Calculated properties

We ran PBEsol on H diffusion along the Σ5 (001) twist grain boundary in bcc Mo (remark: the same calculation in r2SCAN missed its lab check) and found that its segregation energy relative to the most stable site in bulk Mo (negative = favourable) is -0.96 eV.